* CHCCCHCHC adsorbed on Ir(211): rev-vdW-DF2 Bader net charge Q$_{ads}$ -0.75 e, ΔΦ upon adsorption (1 adsorbate per 1.09 nm²) -0.71 eV, maximum harmonic vibrational wavenumber of the adsorbate 3095 cm⁻¹
* Al(CH$_2$CHCH$_2$)I adsorbed on the Al/Rh-terminated RhAl(110) surface: rev-vdW-DF2 Bader net charge Q$_{ads}$ 0.50 e, ΔΦ upon adsorption (1 adsorbate per 1.01 nm²) -0.70 eV, maximum harmonic vibrational wavenumber of the adsorbate 3082 cm⁻¹
* Ta(NH$_3$)Cl adsorbed on the N-terminated (10$\bar{1}$1) surface of ε-TaN: rev-vdW-DF2 (remark: some starts fell apart, so it may be short-lived) Bader net charge Q$_{ads}$ 0.86 e, ΔΦ upon adsorption (1 adsorbate per 1.12 nm²) -0.57 eV, maximum harmonic vibrational wavenumber of the adsorbate 3431 cm⁻¹
* CCHCHCHC(C)CHC adsorbed on CO-precovered Ru(0001) with 3.9 CO per nm², slab cell with a surface area of 1.02 nm²: rev-vdW-DF2 Bader net charge Q$_{ads}$ -1.23 e, work function change upon adsorption, ΔΦ -0.54 eV, maximum harmonic vibrational wavenumber of the adsorbate 3078 cm⁻¹
* SiHMe3 adsorbed on Si(100)-(2×1), with one Cl on each dimer atom, molecular adsorbate, areal density 0.85 nm⁻²: r2SCAN+rVV10 sum of the net atomic Bader charges over the adsorbate 0.00 e, adsorption-induced change in vacuum level, ΔE$_{vac}$ 0.16 eV
* hexafluorobutadiene adsorbed on hydroxylated α-Al2O3(0001), with 15.3 bridging OH per nm², molecular adsorbate, areal density 0.73 nm⁻²: r2SCAN+rVV10 sum of the net atomic Bader charges over the adsorbate -0.04 e, adsorption-induced change in vacuum level, ΔE$_{vac}$ 0.08 eV
* GaMe3 adsorbed on hydroxylated bixbyite Y2O3(111), with 3.1 bridging OH per nm², molecular adsorbate, areal density 0.52 nm⁻²: r2SCAN+rVV10 sum of the net atomic Bader charges over the adsorbate -0.15 e, adsorption-induced change in vacuum level, ΔE$_{vac}$ 0.39 eV
* Al(CH$_3$)$_3$ adsorbed on CH$_3$-precovered Mo(110) with 3.6 CH$_3$ per nm², slab cell with a surface area of 1.12 nm²: rev-vdW-DF2 Bader net charge Q$_{ads}$ -0.29 e, work function change upon adsorption, ΔΦ -0.26 eV, maximum harmonic vibrational wavenumber of the adsorbate 2997 cm⁻¹
* Rh(acac)(CO)2 adsorbed on Rh(111) precovered with 1.3 acac per nm², 1.57 nm² cell, acac: acetylacetonate: rev-vdW-DF2 Bader net charge Q$_{ads}$ -0.51 e, work function change upon adsorption, ΔΦ -0.16 eV, maximum harmonic vibrational wavenumber of the adsorbate 3046 cm⁻¹
* CO adsorbed on Si-terminated CoSi2(111) precovered with 16.1 Si per nm², 1.12 nm² cell: rev-vdW-DF2 Bader net charge Q$_{ads}$ -0.44 e, work function change upon adsorption, ΔΦ -0.22 eV, maximum harmonic vibrational wavenumber of the adsorbate 1980 cm⁻¹
* HfCl$_4$ on am-SiO$_2$ with a surface OH concentration of 4.1×10¹⁴ cm⁻², molecular adsorbate, areal density 0.69 nm⁻²: r2SCAN+rVV10 (remark: distant slab atoms move, so it may depend on the cell's size; one small patch, and a learned potential made the glass; the surface is metastable, as it has a lower form) sum of the net atomic Bader charges over the adsorbate -0.04 e, adsorption-induced change in vacuum level, ΔE$_{vac}$ 0.83 eV
* surface-bound SiH$_3$SiH$_2$ on silicon-terminated tetragonal WSi$_2$(112): rev-vdW-DF2 Bader net charge Q$_{ads}$ 0.03 e, ΔΦ upon adsorption (1 adsorbate per 1.24 nm²) -0.03 eV, maximum harmonic vibrational wavenumber of the adsorbate 2147 cm⁻¹
* NiCp adsorbed on Ni/Si-terminated NiSi(010) (axes b < a < c): rev-vdW-DF2 Bader net charge Q$_{ads}$ -0.87 e, ΔΦ upon adsorption (1 adsorbate per 1.16 nm²) -0.76 eV, maximum harmonic vibrational wavenumber of the adsorbate 3123 cm⁻¹
* COOH on the (111) surface of platinum: rev-vdW-DF2 Bader net charge Q$_{ads}$ -0.09 e, ΔΦ upon adsorption (1 adsorbate per 1.29 nm²) -0.10 eV, maximum harmonic vibrational wavenumber of the adsorbate 3544 cm⁻¹
* CH$_3$CH surface species on tetragonal MoSi$_2$(110) with Mo and Si in the outermost layer: rev-vdW-DF2 Bader net charge Q$_{ads}$ -1.32 e, ΔΦ upon adsorption (1 adsorbate per 1.25 nm²) -0.23 eV, maximum harmonic vibrational wavenumber of the adsorbate 2977 cm⁻¹
* NiCp2 adsorbed on β-Si3N4(0001) with 6.0 NH2 and 6.0 NH per nm², molecular adsorbate, areal density 0.67 nm⁻²: r2SCAN+rVV10 sum of the net atomic Bader charges over the adsorbate -0.02 e, adsorption-induced change in vacuum level, ΔE$_{vac}$ 0.05 eV, adsorbate spin magnetic moment from Hirshfeld partitioning (absolute value) 1.98 Bohr magnetons
* NiCp2 adsorbed on amorphous HfO2 with 6.7 OH per nm², molecular adsorbate, areal density 0.84 nm⁻²: r2SCAN+rVV10 (remark: one small patch, and a learned potential made the glass) sum of the net atomic Bader charges over the adsorbate 0.00 e, adsorption-induced change in vacuum level, ΔE$_{vac}$ -0.04 eV, adsorbate spin magnetic moment from Hirshfeld partitioning (absolute value) 1.98 Bohr magnetons
* Si(OEt)4 adsorbed on bare C54-TiSi2(001), molecular adsorbate, areal density 0.64 nm⁻²: r2SCAN+rVV10 (remark: the thin slab distorts; the surface is metastable, as it has a lower form) sum of the net atomic Bader charges over the adsorbate -0.77 e, adsorption-induced work function change -0.35 eV
* CH$_3$CH(CH$_3$)NCHCNC(CH$_2$)CH$_2$ on the (111) surface of nickel: rev-vdW-DF2 Bader net charge Q$_{ads}$ -0.94 e, ΔΦ upon adsorption (1 adsorbate per 1.32 nm²) -0.89 eV, maximum harmonic vibrational wavenumber of the adsorbate 3081 cm⁻¹
* CH$_3$CC on the silicon-terminated IrSi(011) surface, Miller index referred to axes b < a < c: rev-vdW-DF2 Bader net charge Q$_{ads}$ -1.57 e, ΔΦ upon adsorption (1 adsorbate per 1.57 nm²) -0.26 eV, maximum harmonic vibrational wavenumber of the adsorbate 3012 cm⁻¹
* WCl$_6$ adsorption complex on fully NH-terminated TiN(111), the NH sitting in the following N layer positions, molecular adsorbate, areal density 1.08 nm⁻²: r2SCAN+rVV10 (remark: an idealized termination) sum of the net atomic Bader charges over the adsorbate -0.86 e, adsorption-induced work function change 3.26 eV, adsorbate spin magnetic moment from Hirshfeld partitioning (absolute value) 0.99 Bohr magnetons
* NH adsorbed on Al-terminated γ-TiAl(110): rev-vdW-DF2 Bader net charge Q$_{ads}$ -1.52 e, ΔΦ upon adsorption (1 adsorbate per 1.37 nm²) -0.17 eV, maximum harmonic vibrational wavenumber of the adsorbate 3328 cm⁻¹
* W(CO)6 adsorbed on fluorinated monoclinic ZrO2(-111), with 18.0 F per nm², coverage 0.75 per nm², intact: r2SCAN+rVV10 (remark: the surface is metastable, as it has a lower form; a bond of the surface opens) sum of the net atomic Bader charges over the adsorbate 0.05 e, adsorption-induced change in vacuum level, ΔE$_{vac}$ -0.50 eV